Cu1 Pt1 (#123) by r²SCAN -> shear modulus 64 GPa, Young's modulus 176 GPa
ordered Mg$_{0.9375}$Cd$_{0.0625}$ (#187) by r²SCAN -> net moment 0.00 μB/atom
AgZnGaS3 (I-42d) by r²SCAN+rVV10 -> density 4.57 g/cm³, energy above competing phases 17 meV/atom, cohesive energy 3.57 eV/atom
ordered CaZrSn$_{0.25}$Ge$_{1.75}$O$_{7}$ (#1) by r²SCAN -> calculated band gap 4.47 eV
CaLaN4 (C2) by r²SCAN -> bulk modulus 83 GPa
Ba2GeSe4 (Ama2) by HSE06 -> calculated least direct gap 2.91 eV, calculated band gap with spin-orbit coupling 2.60 eV
S5 Sb1 Se1 (#1) by r²SCAN+rVV10 -> depth of the self-trapped hole's level 0.38 eV, hole self-trapping energy 0.094 eV
Co3 Nb1 Ti2 (#74) by r²SCAN -> volume 13.8 Å³/atom
As2 Cs1 Ni2 (001) surface (#12), non-spin-polarized by r²SCAN+rVV10 -> surface energy 0.47 J/m2
stannite Cu2ZnSiTe4 (I-42m), interstitial Cl by the study of a defect (r²SCAN+rVV10, against HSE06's band edges) -> defect's formation energy in mid-gap, under the growth that favours it 2.99 eV, interstitial's formation energy in mid-gap, from its element 1.12 eV
Sm2SnI2 (R-3m) by r²SCAN+rVV10 -> energy of formation -1.35 eV/atom
Ga5 Y3 (#62) by r²SCAN+rVV10 -> net moment 0.00 μB/atom
Al1 P3 Si1 (001) surface (#62) by r²SCAN+rVV10 -> semilocal electron affinity 4.70 eV, semilocal ionisation energy 5.17 eV
Ca1 Fe3 Mg4 O48 P16 (#2) by r²SCAN+U -> energy of formation -2.55 eV/atom
Bi1 S3 Sc1 (#161), Mo-for-Bi substitution ($\mathrm{Mo_{Bi}}$) by the study of a defect (r²SCAN, against HSE06's band edges) -> defect's formation energy in mid-gap, under the growth that favours it 1.64 eV
Ba3 In2 P4 (#15) by HSE06 -> calculated band gap 1.82 eV
alpha-Mg$_{2}$C$_{3}$, Se at an interstitial site ($\mathrm{Se_{i}}$) by r²SCAN, against HSE06's band edges -> defect's acceptor level, above the valence-band top 2.04 eV, defect's deepest level, from the nearer band edge 0.38 eV
Cr1 Hg11 Mg4 S16 (103) surface (#121) by r²SCAN+rVV10 (remark: perhaps lowered by a distortion) -> surface energy 0.57 J/m2
Cu1 Se2 Y1 (#14) by r²SCAN -> volume 21.1 Å³/atom
Bi2 Ni1 Pr1 (#129) by r²SCAN (remark: 4f moments left out) -> net moment 0.00 μB/atom
As1 Ni8 Si2 (#12) by r²SCAN+rVV10 -> bulk modulus 195 GPa
O8 Sn1 Ti3 (#71) by r²SCAN+U -> density 4.97 g/cm³, energy above competing phases 30 meV/atom
Br1 Cr1 Te1 (#59) by r²SCAN+rVV10 (remark: the magnetic order is undecided) -> net moment 1.02 μB/atom
andalusite-type Al$_{2}$GeO$_{5}$ by HSE06 -> volume 11.3 Å³/atom